{"compound": "VRuCo2", "space_group": "P4/mmm, tetragonal", "method": "r2SCAN", "elastic constant C13 [GPa]": 205.7, "elastic constant C33 [GPa]": 426.5, "elastic constant C44 [GPa]": 206.8, "Poisson's ratio (Hill average)": 0.274, "longitudinal speed of sound in a polycrystal [km/s]": 7.040, "transverse speed of sound in a polycrystal [km/s]": 3.929}
{"compound": "SnWS2Se2", "space_group": "Cm", "method": "r2SCAN+rVV10", "computed band gap [eV]": 0.0}
{"compound": "HfZrNiSi3", "space_group": "Amm2, orthorhombic", "method": "PBEsol", "remark": "without LO-TO splitting", "top optical phonon [cm-1]": 378}
{"compound": "InScO2", "space_group": "R-3m, rhombohedral", "method": "MACE-MPA-0 (machine-learned potential)", "elastic constant C44 [GPa]": 24.58, "Poisson's ratio (Hill average)": 0.322, "longitudinal speed of sound in a polycrystal [km/s]": 5.343, "transverse speed of sound in a polycrystal [km/s]": 2.736, "elastic Debye temperature [K]": 363.1}
{"compound": "PdSi2", "space_group": "Fm-3m", "method": "LDA", "density of states within about 0.4 eV of the Fermi level [states/eV per atom]": 0.300}
{"compound": "Hf2S3Se", "space_group": "P-3m1", "method": "MACE-MPA-0+D3(BJ) (machine-learned potential)", "volume [Å³/atom]": 22}
{"compound": "Na2PtIBr5", "space_group": "P1", "method": "rVV10", "bulk modulus [GPa]": 19}
{"compound": "K2AgSb", "space_group": "Cmcm, orthorhombic", "method": "GAM", "energy of formation [eV/atom]": -0.3}
{"compound": "RbBiSTe", "space_group": "R3m, rhombohedral", "method": "r2SCAN", "mean electron mass [m_e]": 0.19}
{"compound": "Mo5Pt3", "space_group": "Cmmm", "method": "PBEsol", "lowest optical phonon at the zone centre (negative if imaginary) [cm⁻¹]": 95.33, "electron-phonon coupling constant λ": 0.538, "electrons' mean free path at 300 K [nm]": 4.928}
{"compound": "OsRuFe2P8", "space_group": "C2/m", "method": "HSE06", "computed band gap [eV]": 1.3}
{"compound": "CaAuSb", "space_group": "P63mc, hexagonal", "method": "HSE06", "remark": "without LO-TO splitting", "top optical phonon [cm-1]": 212}
{"compound": "BaAlGaPo4", "space_group": "I222, orthorhombic", "method": "PBEsol", "energy of formation [eV/atom]": -0.6}
{"compound": "SrYAuSTe2", "space_group": "Cmcm, orthorhombic", "system": "keeping the SrLaAuSTe2 lattice", "method": "r2SCAN", "computed smallest direct gap [eV]": 1.185}
{"compound": "Ca2N2H", "space_group": "C2/c", "method": "PET-OMat-S (machine-learned potential)", "highest zone-centre vibration of the computed cell [cm⁻¹]": 1260}
{"compound": "Pd3Se2", "space_group": "R32", "system": "at 2.5 GPa", "method": "r2SCAN", "remark": "without LO-TO splitting", "top optical phonon [cm-1]": 223}
{"compound": "AgCu6In", "space_group": "P-6m2, hexagonal", "method": "PET-OMAD-S (machine-learned potential)", "lowest optical phonon at the zone centre (negative if imaginary) [cm⁻¹]": 69.64}
{"compound": "Cd2STe", "space_group": "P3m1, trigonal", "method": "r2SCAN", "density [g/cm³]": 5.308, "mean distance to the nearest neighbour [Å]": 2.643, "lattice constant a [Å]": 4.399, "lattice constant c [Å]": 14.35, "mean distance from the Cd site to its 4 nearest neighbours [Å]": 2.699}
{"compound": "K2CaZn2Te4", "space_group": "C2/m", "system": "on the lattice of K2CaCd2Te4", "method": "r2SCAN", "remark": "without LO-TO splitting", "top optical phonon [cm-1]": 204}
{"compound": "Li2InScSe3S", "space_group": "P1, triclinic", "method": "PBEsol", "volume [Å³/atom]": 25}
{"compound": "La4Ag3Zn", "space_group": "P4/mmm, tetragonal", "system": "at 4 GPa", "method": "r2SCAN", "change in volume [%]": -6.350}
{"compound": "RbIrTe2", "space_group": "P-3m1", "method": "HSE06", "energy of formation [eV/atom]": -0.7}
{"compound": "SnGe6C", "space_group": "P3m1", "method": "HSE06", "computed band gap [eV]": 0.0}
{"compound": "CaAl3Zn", "space_group": "I4mm", "method": "PBEsol", "bulk modulus [GPa]": 66}